Q: What does DFT (PBE) give for Ag substituting for Cu in Pt2CuAl (space group P4/mmm) (12.5% Ag)?
A: The density of states within about 0.4 eV of the Fermi energy is 0.224 states/eV per atom.

Q: What does DFT (PBEsol) give for a neutral vacant nitrogen site (Va_N) in theta-TaN (space group P-6m2) (under -1% of biaxial strain in the (0001) plane, 36-atom cell) (remark: doubtful)?
A: The density of states within about 0.4 eV of the Fermi energy is 0.161 states/eV per atom.

Q: What does DFT (PBEsol) give for HfOs2 (space group P63/mmc)?
A: The density of states within about 0.4 eV of the Fermi energy is 0.892 states/eV per atom.

Task: estimate the DFT (PBEsol) result for δ-Ni2Si.
Answer: density of states within about 0.4 eV of the Fermi energy 0.417 states/eV per atom